Relaxed structures from a DFT study of these cases:
- a 2-atom Nb cluster on graphene
- a single Nb adatom on graphene
- a 3-atom Nb cluster on graphene
- a 4-atom Nb cluster on graphene
- a 5-atom Nb cluster on graphene
- a 6-atom Nb cluster on graphene

They can include metastable forms and reference structures, such as a clean host or a free molecule. Learned potentials proposed many of the starting structures, and made any amorphous part.

A slab (C50Nb, net moment 4.3 μB), relaxed in r2SCAN+rVV10:
51
Lattice="12.2745 0 0 6.1372 10.63 0 0 0 18.5" pbc="T T F"
C 0 -0.001 2.006
C 2.455 0 2.008
C 4.909 0.001 2.008
C 7.365 0.002 2.003
C 9.819 0 2.001
C 1.228 0.707 2.009
C 3.681 0.708 2.008
C 6.137 0.709 2.005
C 8.593 0.708 2.001
C 11.047 0.707 2.003
C 1.229 2.121 2.01
C 3.683 2.125 2.006
C 6.136 2.126 2.002
C 8.59 2.125 1.999
C 11.046 2.121 2.004
C 2.458 2.831 2.005
C 4.91 2.834 2.002
C 7.364 2.834 1.999
C 9.815 2.831 1.999
C 12.274 2.82 2.012
C 2.466 4.247 1.999
C 9.804 4.243 1.999
C 12.277 4.243 1.998
C 4.912 4.251 1.998
C 7.362 4.251 1.996
C 3.687 4.961 1.995
C 6.137 4.961 1.996
C 8.587 4.958 1.995
C 11.037 4.955 1.982
C 13.514 4.958 1.989
C 3.688 6.378 1.99
C 6.137 6.377 1.996
C 8.588 6.38 1.998
C 11.039 6.384 1.993
C 13.514 6.384 1.978
C 4.912 7.087 1.994
C 7.363 7.088 1.999
C 9.806 7.095 2.008
C 12.278 7.097 1.996
C 14.74 7.092 1.986
C 4.911 8.505 1.997
C 7.364 8.505 2.004
C 9.816 8.508 2.008
C 12.275 8.516 2.006
C 14.733 8.508 1.994
C 6.137 9.213 2.003
C 8.59 9.214 2.007
C 11.046 9.217 2.008
C 13.504 9.217 2.002
C 15.958 9.214 1.997
Nb 12.086 5.592 4

A slab (C50Nb, net moment 1.1 μB), relaxed in PBEsol:
51
Lattice="12.294 0 0 6.147 10.6469 0 0 0 18.5294" pbc="T T F"
C 2.458 0 2.009
C 4.918 0.006 2.007
C 7.376 0.005 2.009
C 9.836 0 2.012
C 1.229 0.704 2.007
C 3.689 0.71 2.009
C 6.147 0.714 2.01
C 8.605 0.71 2.012
C 11.065 0.705 2.009
C 1.228 2.12 2.003
C 3.693 2.127 2.008
C 6.147 2.129 2.012
C 8.601 2.127 2.01
C 11.066 2.12 2.004
C 2.468 2.836 2.003
C 4.921 2.837 2.01
C 7.373 2.838 2.012
C 9.826 2.836 2.006
C 12.294 2.81 2.001
C 2.484 4.244 2.003
C 9.81 4.244 2.003
C 12.294 4.24 1.969
C 4.922 4.256 2.01
C 7.372 4.256 2.011
C 3.696 4.963 2.007
C 6.147 4.968 2.013
C 8.598 4.963 2.007
C 11.049 4.959 1.969
C 13.54 4.959 1.97
C 3.695 6.394 2.008
C 6.147 6.389 2.013
C 8.598 6.394 2.005
C 11.048 6.398 1.969
C 13.539 6.397 1.971
C 4.922 7.101 2.012
C 7.372 7.101 2.01
C 9.81 7.113 2.001
C 12.294 7.117 1.97
C 14.778 7.112 2.006
C 4.92 8.519 2.012
C 7.373 8.519 2.01
C 9.826 8.521 2.003
C 12.294 8.547 2.002
C 14.761 8.521 2.008
C 6.147 9.227 2.012
C 8.601 9.23 2.007
C 11.066 9.237 2.003
C 13.522 9.237 2.006
C 15.987 9.23 2.011
C 6.147 10.643 2.009
Nb 12.293 5.677 3.66

A slab (C50Nb, net moment 2.9 μB), relaxed in rev-vdW-DF2:
51
Lattice="12.3195 0 0 6.1598 10.669 0 0 0 18.5679" pbc="T T F"
C 2.465 0 2.019
C 4.928 0.003 2.016
C 7.391 0.003 2.017
C 9.855 0.001 2.019
C 1.232 0.708 2.017
C 3.695 0.711 2.019
C 6.16 0.713 2.019
C 8.625 0.711 2.019
C 11.088 0.709 2.017
C 1.232 2.127 2.009
C 3.698 2.132 2.017
C 6.16 2.134 2.021
C 8.621 2.132 2.017
C 11.088 2.127 2.008
C 2.47 2.842 2.008
C 4.93 2.844 2.019
C 7.39 2.844 2.019
C 9.849 2.842 2.008
C 12.319 2.825 2.002
C 2.481 4.258 2.003
C 4.93 4.266 2.017
C 7.389 4.266 2.017
C 9.838 4.258 2.002
C 12.32 4.253 1.961
C 3.702 4.975 2.009
C 6.16 4.98 2.019
C 8.618 4.975 2.008
C 11.075 4.972 1.961
C 13.564 4.972 1.964
C 3.702 6.405 2.009
C 6.16 6.401 2.02
C 8.618 6.405 2.008
C 11.075 6.409 1.96
C 13.564 6.409 1.966
C 4.93 7.114 2.018
C 7.389 7.114 2.017
C 9.838 7.123 2.002
C 12.319 7.127 1.962
C 14.801 7.123 2.003
C 4.93 8.536 2.02
C 7.39 8.536 2.019
C 9.849 8.539 2.008
C 14.79 8.539 2.009
C 12.32 8.555 2.002
C 6.16 9.247 2.022
C 8.621 9.248 2.017
C 16.018 9.248 2.017
C 11.088 9.254 2.007
C 13.552 9.254 2.009
C 6.16 10.667 2.019
Nb 12.309 5.686 3.781

A slab (C50Nb2, net moment 1 μB), relaxed in r2SCAN+rVV10:
52
Lattice="12.2745 0 0 6.1372 10.63 0 0 0 18.5" pbc="T T F"
C 12.272 0.002 1.948
C 11.048 0.708 1.948
C 1.223 2.114 1.945
C 12.268 2.823 1.949
C 4.916 8.515 1.946
C 15.961 9.224 1.942
C 4.911 -0.001 2.02
C 7.364 0.005 2.007
C 9.818 0.005 1.955
C 1.228 0.704 1.956
C 3.683 0.703 2.009
C 6.136 0.709 2.02
C 8.588 0.712 1.985
C 3.685 2.12 2.011
C 6.138 2.127 2.024
C 8.591 2.129 2.003
C 11.045 2.126 1.96
C 2.457 2.818 1.976
C 4.913 2.833 2.029
C 7.362 2.836 2.026
C 9.815 2.834 1.994
C 2.452 4.24 1.954
C 12.264 4.246 1.988
C 7.366 4.253 2.034
C 9.817 4.252 2.023
C 13.492 4.949 1.956
C 6.139 4.959 2.038
C 8.591 4.961 2.034
C 11.041 4.96 2.028
C 3.693 6.388 1.954
C 6.144 6.38 2.025
C 8.594 6.379 2.034
C 11.046 6.38 2.039
C 4.92 7.092 1.984
C 7.367 7.088 2.021
C 9.819 7.087 2.034
C 14.733 7.099 1.951
C 7.368 8.505 1.993
C 9.821 8.504 2.026
C 12.272 8.505 2.028
C 14.728 8.52 1.97
C 6.138 9.214 1.959
C 8.592 9.21 2.003
C 11.046 9.211 2.024
C 13.5 9.218 2.009
C 8.595 10.628 1.986
C 4.92 4.246 2.052
C 3.685 4.958 2.076
C 13.5 6.38 2.077
C 12.265 7.092 2.053
Nb 14.233 4.718 4.199
Nb 15.209 6.614 4.202

A slab (C50Nb2, net moment 1.1 μB), relaxed in r2SCAN+rVV10:
52
Lattice="12.2745 0 0 6.1372 10.63 0 0 0 18.5" pbc="T T F"
C 1.222 2.114 1.945
C 12.267 2.824 1.944
C 2.451 4.239 1.943
C 13.492 4.951 1.942
C 3.692 6.388 1.941
C 14.733 7.1 1.942
C 4.917 8.515 1.944
C 15.962 9.224 1.946
C 4.91 -0.001 2.032
C 7.364 0.004 2.02
C 9.819 0.003 1.96
C 12.273 0.001 1.95
C 1.228 0.706 1.96
C 3.683 0.704 2.02
C 6.137 0.71 2.032
C 8.59 0.712 1.993
C 11.049 0.707 1.95
C 3.685 2.121 2.021
C 6.138 2.126 2.033
C 8.591 2.127 2.006
C 11.044 2.125 1.958
C 2.457 2.82 1.979
C 4.913 2.834 2.034
C 7.364 2.835 2.028
C 9.816 2.835 1.991
C 12.261 4.246 1.977
C 7.365 4.251 2.03
C 9.815 4.25 2.016
C 6.14 4.958 2.032
C 8.591 4.961 2.029
C 11.041 4.96 2.018
C 6.143 6.379 2.017
C 8.593 6.378 2.028
C 11.045 6.381 2.033
C 4.923 7.092 1.974
C 7.369 7.088 2.016
C 9.819 7.088 2.03
C 7.369 8.504 1.991
C 9.82 8.504 2.028
C 12.271 8.505 2.035
C 14.727 8.518 1.977
C 6.14 9.214 1.959
C 8.593 9.212 2.006
C 11.046 9.213 2.033
C 13.5 9.218 2.02
C 8.595 10.627 1.994
C 4.92 4.246 2.051
C 3.685 4.959 2.07
C 13.5 6.38 2.072
C 12.264 7.093 2.052
Nb 14.19 4.74 4.174
Nb 15.253 6.595 4.178

A slab (C50Nb2, net moment 2 μB), relaxed in r2SCAN+rVV10:
52
Lattice="12.2745 0 0 6.1372 10.63 0 0 0 18.5" pbc="T T F"
C 4.91 0 1.998
C 7.365 0.002 1.995
C 9.819 0.003 1.995
C 12.274 0.001 1.996
C 1.227 0.708 1.998
C 3.683 0.706 2
C 6.137 0.708 1.996
C 8.592 0.71 1.996
C 11.047 0.709 1.994
C 1.225 2.121 2.001
C 3.685 2.121 2.001
C 6.139 2.124 1.998
C 8.591 2.127 1.996
C 11.044 2.125 1.996
C 2.455 2.825 2.009
C 4.912 2.829 2.001
C 7.366 2.834 1.997
C 9.818 2.834 1.995
C 12.271 2.832 2
C 2.456 4.239 2.009
C 4.918 4.247 2.005
C 12.262 4.245 2.008
C 7.367 4.252 1.996
C 9.818 4.251 1.994
C 3.692 4.955 2.005
C 6.143 4.962 1.999
C 8.592 4.962 1.995
C 11.044 4.958 1.997
C 13.493 4.958 2.023
C 3.694 6.384 2.008
C 6.143 6.378 1.999
C 8.592 6.378 1.996
C 11.044 6.38 1.998
C 13.494 6.382 1.998
C 4.918 7.092 2.007
C 7.368 7.088 1.997
C 9.819 7.088 1.997
C 12.264 7.093 1.998
C 14.727 7.096 2.023
C 4.913 8.509 1.998
C 7.366 8.505 1.998
C 9.819 8.504 1.999
C 12.272 8.506 1.998
C 14.729 8.518 2.007
C 6.138 9.214 1.996
C 8.591 9.213 1.999
C 11.046 9.213 1.998
C 13.502 9.217 1.997
C 15.957 9.217 1.998
C 8.592 10.629 2
Nb 14.683 5.707 4.125
Nb 13.703 6.227 5.831

A slab (C50Nb2, net moment 2 μB), relaxed in r2SCAN+rVV10:
52
Lattice="12.2745 0 0 6.1372 10.63 0 0 0 18.5" pbc="T T F"
C 0 -0.001 1.999
C 2.454 -0.001 2.001
C 4.909 0 1.997
C 1.229 0.708 2.001
C 3.682 0.709 1.999
C 6.134 0.707 1.993
C 8.592 0.695 2.004
C 11.05 0.704 2
C 1.23 2.125 2.001
C 3.682 2.125 1.997
C 6.127 2.12 1.99
C 8.59 2.117 2.019
C 11.055 2.121 2.009
C 2.455 2.835 1.998
C 4.907 2.833 1.993
C 7.358 2.83 1.99
C 9.832 2.829 2.01
C 12.28 2.834 2.003
C 2.455 4.251 1.997
C 4.906 4.255 1.992
C 7.356 4.255 2.019
C 9.829 4.258 2.009
C 12.28 4.251 2.004
C 3.681 4.962 1.993
C 6.125 4.967 2.004
C 8.593 4.974 2.01
C 11.055 4.965 2.009
C 13.504 4.961 2
C 6.134 6.38 1.998
C 8.592 6.388 2.009
C 11.049 6.383 2.004
C 13.503 6.379 1.999
C 15.956 6.378 1.995
C 4.907 7.087 1.995
C 7.362 7.092 2
C 9.822 7.092 2.003
C 12.276 7.089 2
C 14.728 7.086 1.996
C 4.91 8.504 1.995
C 7.364 8.505 1.999
C 9.82 8.507 2.001
C 12.274 8.505 1.997
C 14.729 8.503 1.995
C 6.136 9.212 1.997
C 8.592 9.214 2.001
C 11.047 9.213 1.998
C 13.502 9.211 1.993
C 15.956 9.21 1.994
C 13.503 10.625 1.992
C 15.957 10.626 1.998
Nb 8.507 3.494 4.116
Nb 7.454 2.887 5.751

A slab (C50Nb2, net moment 0.9 μB), relaxed in PBEsol:
52
Lattice="12.294 0 0 6.147 10.6469 0 0 0 18.5294" pbc="T T F"
C 9.834 0.003 1.94
C 12.292 0.002 1.926
C 1.23 0.706 1.94
C 11.066 0.709 1.926
C 1.224 2.116 1.925
C 11.061 2.129 1.94
C 12.284 2.829 1.925
C 2.455 4.244 1.938
C 13.512 4.958 1.937
C 3.7 6.398 1.938
C 14.757 7.112 1.937
C 4.927 8.528 1.925
C 6.151 9.229 1.94
C 15.987 9.241 1.925
C 7.375 0.005 2.023
C 3.688 0.704 2.024
C 6.146 0.712 2.044
C 8.602 0.714 1.986
C 3.689 2.123 2.027
C 6.147 2.131 2.049
C 8.604 2.13 2.006
C 2.46 2.822 1.971
C 7.375 2.84 2.042
C 9.829 2.84 1.986
C 7.376 4.258 2.048
C 9.831 4.256 2.023
C 12.278 4.252 1.971
C 8.604 4.969 2.043
C 11.058 4.967 2.027
C 6.154 6.39 2.026
C 8.608 6.388 2.043
C 4.933 7.105 1.971
C 7.381 7.101 2.023
C 9.836 7.099 2.048
C 7.381 8.517 1.986
C 9.836 8.517 2.042
C 14.752 8.534 1.971
C 8.608 9.226 2.006
C 11.064 9.226 2.049
C 13.523 9.234 2.027
C 8.609 10.643 1.986
C 11.066 10.645 2.044
C 4.92 2.839 2.055
C 4.927 4.253 2.083
C 3.687 4.969 2.105
C 6.148 4.966 2.055
C 11.064 6.391 2.055
C 13.525 6.387 2.108
C 12.285 7.104 2.085
C 12.291 8.518 2.056
Nb 14.207 4.747 4.095
Nb 15.287 6.616 4.095

A slab (C50Nb2, net moment 1 μB), relaxed in rev-vdW-DF2:
52
Lattice="12.3195 0 0 6.1598 10.669 0 0 0 18.5679" pbc="T T F"
C 12.317 0.001 1.944
C 11.089 0.711 1.944
C 1.227 2.122 1.946
C 12.312 2.835 1.946
C 4.935 8.545 1.949
C 16.02 9.259 1.948
C 7.391 0.005 2.019
C 9.855 0.003 1.955
C 1.232 0.708 1.954
C 3.696 0.706 2.018
C 6.159 0.712 2.032
C 8.62 0.715 1.991
C 3.697 2.128 2.025
C 6.16 2.134 2.036
C 8.622 2.135 2.004
C 11.085 2.134 1.955
C 2.465 2.83 1.988
C 4.93 2.844 2.044
C 7.39 2.845 2.031
C 9.851 2.846 1.991
C 2.461 4.254 1.974
C 7.392 4.267 2.037
C 9.851 4.266 2.02
C 12.306 4.261 1.989
C 6.162 4.977 2.045
C 8.622 4.979 2.034
C 11.082 4.978 2.027
C 13.541 4.97 1.974
C 3.706 6.41 1.976
C 6.166 6.403 2.028
C 8.625 6.401 2.034
C 11.085 6.404 2.046
C 4.942 7.119 1.991
C 7.396 7.115 2.02
C 9.856 7.114 2.037
C 14.786 7.126 1.975
C 7.396 8.535 1.991
C 9.856 8.535 2.031
C 12.317 8.536 2.045
C 14.782 8.551 1.99
C 6.162 9.247 1.956
C 8.625 9.245 2.004
C 11.087 9.246 2.036
C 13.55 9.252 2.027
C 8.627 10.666 1.99
C 11.088 10.668 2.032
C 4.937 4.262 2.069
C 3.699 4.977 2.098
C 13.548 6.403 2.101
C 12.31 7.118 2.071
Nb 14.238 4.759 4.197
Nb 15.314 6.626 4.197

A slab (C50Nb2, net moment 2 μB), relaxed in PBEsol:
52
Lattice="12.294 0 0 6.147 10.6469 0 0 0 18.5294" pbc="T T F"
C 4.918 0 1.992
C 7.377 0.002 1.994
C 9.834 0.003 1.996
C 12.293 0.001 1.994
C 1.229 0.708 1.996
C 3.689 0.706 1.995
C 6.146 0.709 1.991
C 8.605 0.711 1.994
C 11.064 0.71 1.994
C 1.226 2.124 2.004
C 3.691 2.123 2
C 6.148 2.128 1.992
C 8.604 2.13 1.993
C 11.062 2.129 1.996
C 2.458 2.828 2.016
C 4.92 2.833 1.999
C 7.377 2.839 1.992
C 9.834 2.839 1.995
C 12.29 2.836 2.005
C 2.459 4.244 2.026
C 4.926 4.254 2.008
C 7.378 4.259 1.993
C 9.834 4.258 1.994
C 12.282 4.252 2.021
C 3.7 4.962 2.015
C 6.153 4.97 1.999
C 8.606 4.97 1.992
C 11.06 4.966 2.003
C 13.513 4.965 2.044
C 3.702 6.395 2.027
C 6.154 6.389 2
C 8.606 6.388 1.993
C 11.061 6.39 2.002
C 13.515 6.393 2.032
C 4.927 7.104 2.016
C 7.38 7.099 1.995
C 9.835 7.099 1.994
C 12.283 7.105 2.014
C 14.751 7.109 2.046
C 4.921 8.523 2.005
C 7.378 8.519 1.995
C 9.835 8.518 1.994
C 12.291 8.52 2.002
C 14.753 8.532 2.021
C 6.148 9.229 1.996
C 8.605 9.228 1.994
C 11.063 9.227 1.994
C 13.524 9.233 2.002
C 15.983 9.232 2.006
C 8.606 10.645 1.995
Nb 14.722 5.697 4.073
Nb 13.907 6.193 5.872

A slab (C50Nb2, net moment 2 μB), relaxed in rev-vdW-DF2:
52
Lattice="12.3195 0 0 6.1598 10.669 0 0 0 18.5679" pbc="T T F"
C 4.928 0 2.003
C 7.392 0.002 2.001
C 9.855 0.003 2.004
C 12.318 0.001 2.005
C 1.231 0.711 2.007
C 3.696 0.708 2.006
C 6.159 0.711 2.002
C 8.623 0.713 2.003
C 11.087 0.711 2.004
C 1.229 2.129 2.009
C 3.699 2.129 2.008
C 6.161 2.132 2.004
C 8.622 2.135 2.003
C 11.085 2.133 2.004
C 2.464 2.836 2.017
C 4.93 2.84 2.007
C 7.393 2.844 2.003
C 9.854 2.845 2.003
C 12.316 2.842 2.007
C 2.465 4.254 2.021
C 4.936 4.263 2.011
C 7.394 4.268 2.003
C 9.854 4.267 2
C 12.308 4.261 2.013
C 3.707 4.973 2.015
C 6.165 4.98 2.006
C 8.624 4.98 2.002
C 11.084 4.976 2
C 13.543 4.976 2.03
C 3.708 6.407 2.02
C 6.166 6.402 2.007
C 8.624 6.401 2.003
C 11.084 6.403 2.001
C 13.544 6.406 2.007
C 4.936 7.117 2.016
C 7.395 7.114 2.006
C 9.855 7.114 2.003
C 12.309 7.119 2.002
C 14.781 7.122 2.029
C 4.931 8.54 2.008
C 7.393 8.536 2.007
C 9.855 8.536 2.005
C 12.316 8.537 2.001
C 14.783 8.549 2.013
C 6.16 9.247 2.006
C 8.623 9.247 2.007
C 11.086 9.246 2.003
C 13.552 9.251 2
C 16.016 9.251 2.007
C 8.623 10.668 2.008
Nb 14.685 5.745 4.131
Nb 13.649 6.309 5.798

A slab (C50Nb3, net moment 1 μB), relaxed in r2SCAN+rVV10:
53
Lattice="12.2745 0 0 6.1372 10.63 0 0 0 18.5" pbc="T T F"
C 7.365 4.25 1.939
C 6.143 4.961 1.936
C 8.587 4.96 1.935
C 6.144 6.378 1.936
C 8.586 6.378 1.935
C 7.365 7.09 1.939
C -0.001 0 2.007
C 2.455 0 2.006
C 4.911 0.001 2.008
C 7.364 0.001 2.02
C 9.818 0.002 2.01
C 1.227 0.708 2.02
C 3.682 0.706 2.008
C 6.137 0.71 2.007
C 8.591 0.71 2.007
C 11.046 0.707 2.01
C 1.228 2.119 2.047
C 3.687 2.12 2.011
C 6.14 2.124 1.982
C 8.59 2.124 1.982
C 11.042 2.12 2.012
C 2.459 2.823 2.049
C 4.914 2.831 1.981
C 7.365 2.833 1.965
C 9.815 2.83 1.982
C 12.27 2.823 2.049
C 4.921 4.247 1.961
C 9.81 4.247 1.96
C 3.699 4.955 1.982
C 11.031 4.954 1.979
C 3.7 6.384 1.982
C 11.03 6.383 1.98
C 4.921 7.092 1.962
C 9.809 7.092 1.959
C 4.915 8.509 1.983
C 7.365 8.507 1.964
C 9.815 8.508 1.979
C 12.27 8.514 2.047
C 14.733 8.515 2.05
C 6.139 9.216 1.982
C 8.59 9.215 1.98
C 11.042 9.217 2.01
C 13.502 9.22 2.047
C 15.961 9.218 2.013
C 2.471 4.238 2.056
C 12.26 4.237 2.055
C 13.502 4.953 2.089
C 13.502 6.385 2.089
C 12.258 7.101 2.054
C 14.745 7.101 2.057
Nb 12.343 5.676 4.149
Nb 14.675 5.674 4.139
Nb 13.498 5.695 6.284

A slab (C50Nb3), relaxed in r2SCAN+rVV10:
53
Lattice="12.2745 0 0 6.1372 10.63 0 0 0 18.5" pbc="T T F"
C 9.826 0 1.949
C 12.27 0 1.946
C 4.91 8.501 1.943
C 6.131 9.212 1.941
C 15.962 9.212 1.941
C 2.44 0.004 1.974
C 4.91 0.018 2.042
C 7.381 0.004 1.979
C 1.218 0.712 1.964
C 3.672 0.723 2.025
C 6.145 0.721 2.031
C 8.601 0.712 1.972
C 11.046 0.71 1.954
C 3.68 2.136 2.02
C 6.14 2.137 2.026
C 8.598 2.131 1.993
C 11.048 2.127 1.981
C 13.5 2.131 1.984
C 2.45 2.839 2
C 4.91 2.839 2.023
C 7.368 2.839 2.009
C 9.82 2.834 1.998
C 12.272 2.835 1.993
C 2.456 4.254 2.001
C 4.911 4.255 2.006
C 7.365 4.253 2.008
C 9.821 4.252 2.021
C 12.276 4.252 2.016
C 3.681 4.96 1.996
C 6.136 4.959 2.001
C 8.593 4.958 2.017
C 11.046 4.957 2.033
C 13.5 4.958 2.01
C 3.684 6.376 1.977
C 6.137 6.377 1.981
C 8.591 6.372 2.02
C 13.505 6.373 2.011
C 4.909 7.085 1.963
C 7.359 7.082 1.986
C 14.732 7.082 1.979
C 7.353 8.499 1.963
C 14.743 8.499 1.961
C 8.572 9.21 1.979
C 13.519 9.21 1.981
C 11.047 6.371 2.055
C 9.816 7.072 2.063
C 12.277 7.074 2.054
C 9.804 8.493 2.075
C 12.293 8.492 2.063
C 11.047 9.216 2.092
Nb 9.848 9.64 4.172
Nb 12.238 9.719 4.168
Nb 11.097 8.594 5.965

A slab (C50Nb3, net moment 1 μB), relaxed in r2SCAN+rVV10:
53
Lattice="12.2745 0 0 6.1372 10.63 0 0 0 18.5" pbc="T T F"
C 0.012 0.002 1.995
C 2.455 0 1.967
C 4.898 0.002 1.997
C 7.347 0.01 2.05
C 9.837 0.01 2.047
C 1.232 0.711 1.971
C 3.678 0.711 1.972
C 6.12 0.719 2.007
C 11.065 0.719 2.004
C 1.23 2.128 1.962
C 3.679 2.128 1.963
C 6.129 2.135 1.996
C 11.055 2.135 1.994
C 2.455 2.835 1.957
C 4.906 2.837 1.972
C 7.367 2.845 2.003
C 9.818 2.845 2.003
C 12.278 2.837 1.97
C 2.455 4.249 1.963
C 4.91 4.252 1.967
C 7.365 4.258 1.967
C 9.819 4.258 1.967
C 12.274 4.252 1.967
C 3.683 4.956 1.972
C 6.137 4.961 1.961
C 8.592 4.964 1.962
C 11.047 4.961 1.961
C 13.502 4.956 1.972
C 3.687 6.366 1.996
C 6.142 6.376 1.967
C 8.592 6.378 1.957
C 11.042 6.376 1.968
C 13.498 6.366 1.997
C 4.919 7.083 2.004
C 7.368 7.085 1.963
C 9.816 7.085 1.963
C 12.265 7.083 2.006
C 14.729 7.066 2.008
C 7.369 8.501 1.967
C 9.815 8.501 1.968
C 6.145 9.206 2.003
C 8.592 9.213 1.961
C 11.039 9.206 2.006
C 8.592 2.153 2.058
C 4.933 8.491 2.059
C 12.251 8.49 2.061
C 14.729 8.484 2.051
C 8.592 0.719 2.181
C 13.493 9.207 2.184
C 15.966 9.208 2.182
Nb 14.732 8.538 4.29
Nb 13.532 10.616 4.289
Nb 15.932 10.617 4.285

A slab (C50Nb3, net moment 1.2 μB), relaxed in r2SCAN+rVV10:
53
Lattice="12.2745 0 0 6.1372 10.63 0 0 0 18.5" pbc="T T F"
C 7.365 4.249 1.94
C 6.144 4.961 1.937
C 8.586 4.961 1.936
C 6.143 6.378 1.937
C 8.586 6.378 1.936
C 7.365 7.09 1.94
C 0 0 2.008
C 2.455 0 2.007
C 4.91 0.002 2.008
C 7.365 0.001 2.02
C 9.819 0.002 2.01
C 1.228 0.708 2.02
C 3.682 0.707 2.009
C 6.137 0.709 2.007
C 8.592 0.709 2.008
C 11.048 0.707 2.009
C 1.228 2.119 2.046
C 3.686 2.12 2.011
C 6.14 2.123 1.983
C 8.59 2.123 1.983
C 11.043 2.12 2.011
C 2.459 2.824 2.048
C 4.915 2.83 1.982
C 7.365 2.833 1.966
C 9.815 2.83 1.982
C 12.27 2.824 2.047
C 4.921 4.246 1.962
C 9.809 4.246 1.96
C 3.7 4.955 1.982
C 11.03 4.955 1.98
C 3.7 6.383 1.982
C 11.03 6.384 1.979
C 4.921 7.093 1.962
C 9.809 7.092 1.959
C 4.915 8.509 1.982
C 7.365 8.506 1.965
C 9.815 8.509 1.98
C 12.27 8.515 2.047
C 14.733 8.515 2.048
C 6.14 9.215 1.983
C 8.59 9.215 1.982
C 11.043 9.218 2.01
C 13.502 9.22 2.046
C 15.961 9.218 2.012
C 2.471 4.238 2.055
C 12.258 4.238 2.054
C 13.502 4.953 2.087
C 13.502 6.386 2.088
C 12.258 7.101 2.054
C 14.745 7.101 2.056
Nb 12.342 5.676 4.149
Nb 14.675 5.674 4.138
Nb 13.498 5.695 6.284

A slab (C50Nb3, net moment 1 μB), relaxed in r2SCAN+rVV10:
53
Lattice="12.2745 0 0 6.1372 10.63 0 0 0 18.5" pbc="T T F"
C 2.447 0.009 1.997
C 7.373 0.009 1.995
C 9.823 0.002 1.965
C 12.272 0.002 1.966
C 1.224 0.711 1.974
C 3.684 0.719 2.004
C 6.135 0.718 2.003
C 8.596 0.711 1.973
C 11.047 0.709 1.96
C 1.228 2.126 1.97
C 3.683 2.132 1.969
C 6.137 2.131 1.968
C 8.592 2.126 1.969
C 11.047 2.123 1.966
C 2.455 2.835 1.963
C 4.91 2.838 1.964
C 7.365 2.834 1.962
C 9.819 2.83 1.974
C 12.275 2.83 1.974
C 2.46 4.25 1.968
C 7.359 4.25 1.968
C 9.815 4.24 1.996
C 12.279 4.24 1.996
C 4.91 4.252 1.959
C 11.047 4.94 2.005
C 3.686 4.959 1.963
C 6.134 4.959 1.964
C 8.582 4.957 2.004
C 13.512 4.957 2.003
C 3.687 6.375 1.967
C 6.133 6.375 1.968
C 11.047 6.357 2.046
C 4.91 7.087 1.962
C 7.357 7.08 2.003
C 14.737 7.08 2.002
C 4.91 8.504 1.969
C 7.353 8.506 1.995
C 9.802 8.514 2.045
C 12.292 8.514 2.044
C 14.741 8.506 1.994
C 6.133 9.214 1.973
C 8.575 9.223 2.005
C 13.519 9.223 2.003
C 15.961 9.215 1.973
C 4.91 0.027 2.057
C 8.569 6.364 2.058
C 13.526 6.364 2.057
C 9.811 7.082 2.179
C 12.283 7.082 2.178
C 11.047 9.223 2.178
Nb 11.043 6.41 4.283
Nb 9.85 8.494 4.283
Nb 12.251 8.483 4.283

A slab (C50Nb3, net moment 1 μB), relaxed in PBEsol:
53
Lattice="12.294 0 0 6.147 10.6469 0 0 0 18.5294" pbc="T T F"
C 0.013 0.002 2
C 2.459 0 1.965
C 4.905 0.002 2.001
C 1.234 0.712 1.971
C 3.684 0.712 1.972
C 6.127 0.722 2.019
C 11.085 0.721 2.017
C 1.232 2.131 1.963
C 3.685 2.131 1.963
C 6.139 2.139 2.002
C 11.073 2.139 2.002
C 2.459 2.839 1.956
C 4.914 2.842 1.973
C 7.378 2.849 2.01
C 9.834 2.849 2.01
C 12.298 2.842 1.972
C 2.459 4.255 1.964
C 4.918 4.259 1.967
C 7.377 4.264 1.967
C 9.835 4.264 1.966
C 12.294 4.259 1.967
C 3.689 4.964 1.973
C 6.147 4.968 1.959
C 8.606 4.972 1.96
C 11.065 4.968 1.959
C 13.523 4.964 1.973
C 3.693 6.376 2.002
C 6.152 6.386 1.966
C 8.606 6.388 1.952
C 11.06 6.386 1.966
C 13.519 6.376 2.002
C 4.927 7.094 2.009
C 7.38 7.096 1.959
C 9.832 7.096 1.959
C 12.284 7.094 2.009
C 14.753 7.075 2.019
C 7.381 8.514 1.965
C 9.831 8.514 1.965
C 6.155 9.221 2.007
C 8.606 9.227 1.957
C 11.057 9.221 2.008
C 7.359 0.01 2.058
C 9.852 0.01 2.057
C 8.606 2.158 2.073
C 4.942 8.503 2.07
C 12.269 8.503 2.07
C 14.753 8.498 2.055
C 8.606 0.721 2.196
C 13.514 9.222 2.193
C 15.992 9.222 2.192
Nb 14.753 8.548 4.257
Nb 13.551 10.631 4.26
Nb 15.956 10.631 4.26

A slab (C50Nb3, net moment 1 μB), relaxed in rev-vdW-DF2:
53
Lattice="12.3195 0 0 6.1598 10.669 0 0 0 18.5679" pbc="T T F"
C 0.011 0.003 2.001
C 2.464 0 1.97
C 4.916 0.003 2.002
C 1.236 0.713 1.973
C 3.692 0.713 1.974
C 6.141 0.722 2.02
C 11.106 0.722 2.017
C 1.235 2.135 1.964
C 3.693 2.135 1.965
C 6.152 2.143 2.002
C 11.095 2.142 2
C 2.464 2.845 1.958
C 4.924 2.848 1.974
C 12.324 2.848 1.973
C 7.393 2.854 2.011
C 9.854 2.854 2.01
C 2.464 4.264 1.965
C 4.928 4.268 1.97
C 7.392 4.272 1.973
C 9.855 4.272 1.973
C 12.32 4.268 1.969
C 3.696 4.974 1.974
C 6.16 4.979 1.966
C 8.624 4.982 1.969
C 11.088 4.979 1.966
C 13.551 4.974 1.974
C 3.699 6.39 2.002
C 6.164 6.399 1.974
C 8.624 6.402 1.964
C 11.083 6.399 1.974
C 13.548 6.39 2.003
C 4.936 7.11 2.012
C 7.394 7.111 1.969
C 9.853 7.111 1.97
C 12.311 7.11 2.012
C 14.784 7.091 2.02
C 7.396 8.533 1.974
C 9.852 8.533 1.974
C 6.167 9.241 2.011
C 8.624 9.247 1.966
C 11.081 9.241 2.012
C 7.375 0.01 2.073
C 9.873 0.01 2.071
C 8.624 2.159 2.069
C 4.95 8.522 2.07
C 12.297 8.522 2.071
C 14.783 8.516 2.075
C 8.624 0.722 2.195
C 13.543 9.241 2.197
C 16.024 9.242 2.196
Nb 14.785 8.566 4.318
Nb 13.579 10.655 4.317
Nb 15.991 10.656 4.314
